DFT results

[PBE0-D3(BJ)] gaseous AlMe2(NCO): dipole moment = 3.06 D, HOMO energy = -7.83 eV, theoretical HOMO-LUMO gap = 6.98 eV, zero-point energy = 222.3 kJ/mol, standard entropy at 298 K = 387 J/(mol K), harmonic wavenumber of the strongest infrared band = 2387 cm-1
[r2SCAN meta-GGA] Si-site B at the commensurate tetragonal WSi₂(110)/TiN(111) heterointerface, Ti-terminated on the TiN side, 1 solute per 0.71 nm², 4:9 surface unit cell match, twist angle 0.2°, TiN strain 1.2% and 0.4% (remark: not checked against measurements; an idealized interface, with no sites tried inside the TiN; the conductor would break within itself first): free-surface segregation energy from a substitutional site in bulk WSi2 (negative if bound) (solute on the TiN fracture surface) = 0.51 eV
[rev-vdW-DF2] Br-doped stepped Ru(101̄5) (one dopant atom on the Ru site 2.3 Å below the surface) (remark: this method missed its lab check on pure metals; metastable, as the impurity lies over 1 eV lower away from the site): substitution energy (Br taken from gaseous HBr minus ½ H2, Ru returned to solid Ru) = 3.93 eV, segregation energy (from the like site 3.9 Å deep, negative if this site is favored) = -0.14 eV
[PBE0-D3(BJ)//ωB97X-D3(BJ)] gas-phase ion-pair dissociation e⁻ + PO₂F → PO₂⁺ + F⁻ + e⁻ (remark: not checked against measurements): thermochemical threshold energy at 0 K = 12.71 eV
[rev-vdW-DF2 on r2SCAN+rVV10 geometries] glassy SiO₂, one CH4 molecule (remark: not checked against measurements; a learned potential made the glass): solution energy at the lowest site (from the free gas, negative if bound, median over 5 cells) = -0.29 eV
[LAK on r2SCAN geometries] amorphous Ga-Zn oxide (Ga:Zn = 1:1), O atom (bonded to 1 Ga and 2 Zn; to 1 Ga and 3 Zn without the defect; 2.92 Å from the defect) at an O vacancy holding two H (charge 0; as two H on metals; the missing O was bonded to 2 Ga and 1 Zn; nearest metals Ga at 1.8 Å, Zn at 1.9 Å, Ga at 2.2 Å, Zn at 3.2 Å and Ga at 3.2 Å) (remark: such values missed their lab check; a learned potential made the glass): quadrupole coupling C_Q of ¹⁷O = 4.87 MHz
[HSE06 on r2SCAN geometries] non-crystalline InGaZnO₄, O atom (bonded to 2 In and 1 Ga at 1.83 to 2.10 Å), defect-free quenched configuration #6 (remark: such values missed their lab check; a learned potential made the glass): quadrupole coupling C_Q of ¹⁷O = 4.25 MHz
[transition-state theory on rev-vdW-DF2//r2SCAN+rVV10] bare Cu(111), reaction C2H3O2* → C2H3O* + O* at a full inhibitor layer of acetic acid (bound by AcOH → C2H3O2* + ½ H2; 6.7 per nm²), 1.48 nm² cell (remark: r2SCAN+rVV10 missed its lab check on layers' densities and losses; faster ways of decomposing weren't searched; the product can fall back, so it assumes a further step that takes 1 s; the products may lie far above their lowest places): log10 of the net rate per site in s⁻¹, ignoring competing reactions (150 °C) = -27.2, log10 of the net rate per site in s⁻¹, ignoring competing reactions (250 °C) = -22.0, log10 of the net rate per site in s⁻¹, ignoring competing reactions (350 °C) = -18.5, log10 of the net rate per site in s⁻¹, ignoring competing reactions (450 °C) = -15.9
[B2GP-PLYP-D3(BJ)//ωB97X-D3(BJ)] gas-phase dissociation InH(NMe3) → In(NMe3) + H (remark: not checked against measurements): bond dissociation energy at 0 K = 2.51 eV
[r2SCAN+rVV10] one Ag atom on free-standing monolayer 1H-WSe2 with O in place of one Se of the upper face, where it lands from below (remark: this method missed its lab check): height above the sheet's mid-plane = -3.84 Å
[HSE06 on r2SCAN geometries] amorphous In-Ga-Zn oxide (In:Ga:Zn = 3:1:1), O atom (bonded to 4 In; 2.85 Å from the defect) at an O vacancy holding one H (charge +1; as H on metal; the missing O was bonded to 3 In; nearest metals In at 2.0 Å, In at 2.1 Å, In at 2.2 Å, In at 3.2 Å and Ga at 3.6 Å) (remark: such values missed their lab check; a learned potential made the glass): quadrupole coupling C_Q of ¹⁷O = 2.33 MHz
[HISS] missing O atom with Cl added, near the boundary of amorphous SiO₂ on amorphous InGaZnO₄ (model 2), d_int = 1.7 Å (in a-SiO₂, from interface #1) (remark: one site in one model; a nearby site is lower; a lower state of another sort isn't counted; includes a wider rearrangement of the stack; not checked against measurements): binding energy (positive if bound) relative to a free Cl atom (charge +1 before and after) = 4.77 eV
[RPBE ΔSCF on r2SCAN+rVV10 geometries] bare RuAl(110), surface Ru atom (bonded to 6 Al and 4 Ru, and to C and Co of the adsorbate; 0.2 Å above the adsorbate-free surface's top heavy atom; one of 2 alike) beside reacted dicobalt hexacarbonyl tert-butylacetylene (split into C10H9Co2O4 (on Al and Ru), 2 × CO (on Ru) and H (on Ru)), coverage 1.00 per nm² (remark: its lab check passed, but had no case like this; other products may be lower): core-level Ru 3d5/2 binding-energy shift (relative to the substrate's own line) = 0.70 eV
[rev-vdW-DF2] Ir(CH3C(O)CHC(CH2)O)(CO)2 adsorbed on Si-terminated IrSi(011) (axes b < a < c) (remark: a bond is so stretched that an adsorbate may be little more than its pieces): net Bader charge on the adsorbate = -1.61 e, work function change on adsorption (one adsorbate per 1.57 nm²) = -0.44 eV, highest harmonic wavenumber of the adsorbate = 3092 cm-1
[r2SCAN+rVV10] amorphous HfO₂ with 6.7×10¹⁴ OH/cm², reaction O-H* + HfCl4 → O-HfCl3* + HCl at a full inhibitor layer of ethanol (bound by EtOH + OH* → C2H5O* + H2O; 5.9 per nm²), less one molecule per cell,, 1.19 nm² periodic slab model (remark: one patch of a glass that a learned potential made): reacting H-Cl distance at the transition state = 1.31 Å, reacting Hf-O distance at the transition state = 1.93 Å, reacting O-H distance at the transition state = 1.88 Å, reacting Hf-Cl distance at the transition state = 2.97 Å
[PBEsol + a Boltzmann size-effect model] CdAg₂Mg (No. 225), monocrystalline, zero surface specularity, mean over crystallographic orientations (remark: not checked against measurements; its bulk resistivity comes from a calculation that missed its lab check): thin-film resistivity at 295 K (5 nm thick) = 12.6 μΩ cm, thin-film resistivity at 295 K (10 nm thick) = 8.77 μΩ cm, thin-film resistivity at 295 K (20 nm thick) = 6.63 μΩ cm, thin-film resistivity at 295 K (50 nm thick) = 5.26 μΩ cm
[PBEsol ΔSCF on r2SCAN+rVV10 geometries] p(2×2)-O/Ir(111) (0.25 ML, fcc hollow), W atom (in Cl5W; bonded to 5 Cl, and to O of the surface) of reacted WCl6 (split into Cl5W (on Ir and O) and Cl (on Ir)), adsorbed at a surface density of 0.98 × 10¹⁴ per cm² (remark: its lab check passed, but had no case like this; its calibration, in a metal, may not carry over; other products may be lower; less sure for a transition metal in a compound): core-level W 4f7/2 binding energy (from the Fermi level, calibrated to one measured line) = 33.08 eV
[B3LYP-D4/C-PCM] third transition state in the aqueous cleavage of the Si-O bond of Si(NHSiH3)2(OH)-OSiH3 (a cluster model of silicon oxynitride) by H3PO4, 3 further explicit waters, etchant at 1 mol/L, associative path; at this point: Si-O forms: Si-O distance (bond to the leaving group) = 1.651 Å, magnitude of the imaginary frequency = 59 cm-1, Si-O distance (forming bond) = 2.958 Å, angle between the forming bond and the bond to the leaving group = 166 degrees
[PBEsol ΔSCF on r2SCAN+rVV10 geometries] α-Al₂O₃ (0001) (hydroxylated, bridging OH: 15.3 nm⁻²), C atom (in C3H7AlO; bonded to 3 H and C; one of 2 alike) of the adsorbed product of the step O-H* + O-AlMe(OiPr)* → (O)2Al(OiPr)* + CH4 (earlier: AlMe2(OiPr) monomer binds at O-H and loses Me as CH4), adsorbed at a surface density of 0.73 × 10¹⁴ per cm² (remark: not checked against measurements; the product may have lower forms): core-level C 1s binding-energy shift (relative to C bonded to 3 H and C in gaseous AlMe2(OiPr)) = -1.14 eV
[ωB97M-V/SMD//B3LYP-D4 with no outer waters] aqueous conversion of [Fe(C4H5NO4)(H2O)3]⁺ (octahedral, sextet, ligand bound by 1 amine N and 2 carboxyl O) to [Fe(C4H6NO4)(OH)(H2O)4]⁺ (octahedral, sextet, ligand bound by 1 carboxyl O, protonated at amine N), balanced by liquid water; ligand, in any protonation state: L-aspartate (remark: not checked against measurements): standard Gibbs energy change at 25 °C = 15.5 kJ/mol
[HSE06 (partly with r2SCAN force constants) + T-matrix and Boltzmann transport] zinc-blende gallium phosphide, gallium-site tungsten, charge state +1, 2 unpaired electrons, free-carrier scattering neglected (remark: the same calculation in r2SCAN missed its lab check on dopants that give free carriers; the defect's scattering is probably a little low; leaves out scattering by the defect's spin or reorientation; from a small supercell, whose images affect the defect strongly): lattice thermal conductivity at 300 K (1e17 defects/cm³) = 113 W/(m K), lattice thermal conductivity at 300 K (1e18 defects/cm³) = 106 W/(m K), lattice thermal conductivity at 300 K (1e19 defects/cm³) = 77.0 W/(m K), lattice thermal conductivity at 300 K (1e20 defects/cm³) = 37.4 W/(m K), lattice thermal conductivity at 300 K (1e21 defects/cm³) = 14.6 W/(m K)
[HSE06 hybrid DFT] interstitial O in a stack of amorphous Al2O3 between Mo(110) electrodes, 3.3 Å inside the electrode from interface 1, 8.9×10¹³ per cm² (remark: one site in one model; not checked against measurements): formation energy at the electrode's Fermi level (against O2 molecules) = -0.41 eV
[HSE06 (partly with r2SCAN force constants) + T-matrix and Boltzmann transport] 4H-silicon carbide, silicon-site ruthenium, polytype 4H, site Si_h, defect charge q = 0, defect conc. 1E20/cm3, temp. 300 K, relaxation-time approx. (remark: the same calculation in r2SCAN missed its lab check; from a small supercell, whose images affect the defect strongly): phonon frequency (below which 50% of the heat is carried) = 2.6 THz, phonon mean free path (below which 50% of the heat is carried) = 1300 nm
[ωB97M-V//ωB97X-D3(BJ)] FeF(CO)₃ + F⁺ dissociation channel of isolated FeF₂(CO)₃⁺ (remark: not checked against measurements; far from the other functionals; a ground state's spin is unsure): dissociation energy at 0 K = 12.79 eV
[ωB97M-V/SMD//B3LYP-D4] intermediate in the aqueous cleavage of the Si-C bond of Si(OH)F2-CH3 (a cluster model of a low-k organosilicate) by HF, 3 further explicit waters, etchant at 1 mol/L, associative path; at this point: adduct: Si-C Wiberg bond order (bond to the leaving group) = 0.80, intrinsic atomic orbital charge on the central Si = 1.94 e, intrinsic atomic orbital charge on the leaving C = -0.94 e
[ωB97M-V//ωB97X-D3(BJ)] gas-phase Br-loss channel [SiHFBr]⁺ → [SiHF]⁺ + Br (remark: not checked against measurements): dissociation energy at 0 K = 4.11 eV
[scalar-relativistic r2SCAN] pair of neutral Sc and Bi atoms in vacuum, lowest state identified, spin-unrestricted SCF (remark: spin-contaminated, so the true ground state's may differ): net number of unpaired spins (1.8 Å apart) = 0.00
[a collision-limit estimate on r2SCAN-D4//PBE0-D3(BJ)] gas-phase reaction AlH2(NEt2) → AlH2 + NEt2 (remark: not checked against measurements): log10 of an upper bound on the high-pressure rate constant in s⁻¹ (200 °C) = -21.1, log10 of an upper bound on the high-pressure rate constant in s⁻¹ (300 °C) = -14.1, log10 of an upper bound on the high-pressure rate constant in s⁻¹ (400 °C) = -9.3
[RPBE] coincidence interface of NiAl(110) with bcc Ta(110), commensurate 2:3 supercell, rotated 0°, with Ta strained 0.1%/0.1% (remark: not checked against measurements; an idealized interface): work of cleaving inside the NiAl, leaving its interfacial layer attached = 2.87 J/m²
[r2SCAN ΔSCF on HSE06 geometries] Al2O3 on cation-terminated In0.5Ga0.5As(001), O atom (bonded to 3 Al at 1.72 to 1.86 Å; 1.7 Å into the amorphous Al2O3 from the interface) in a stack (remark: atoms' shifts narrowly missed their lab check; one small model of the interface; the alloy is an ordered stand-in): core-level O 1s binding-energy shift (relative to the mean line inside the amorphous Al2O3) = -1.15 eV
[r2SCAN+rVV10] MgCp2 adsorbed on hydroxylated monoclinic ZrO2(-111), with 4.5 bridging OH per nm², molecular adsorption, coverage 0.75 nm⁻² (remark: not checked against measurements; partly dissociated, with a bond stretched by over 18%; a bond of the surface opens): adsorption energy (negative if bound) = -1.67 eV
[LAK on r2SCAN geometries] amorphous In-Zn oxide (In:Zn = 1:3), Zn atom (bonded to 3 O and 1 H; to 4 O without the defect; 1.80 Å from the defect) at interstitial H (charge -1; as H on metal; nearest metals Zn at 1.6 Å, Zn at 1.8 Å, Zn at 1.8 Å, Zn at 2.5 Å and Zn at 3.3 Å) (remark: such values missed their lab check; a learned potential made the glass; usually not the lowest form at this charge): quadrupole coupling C_Q of ⁶⁷Zn = 32.4 MHz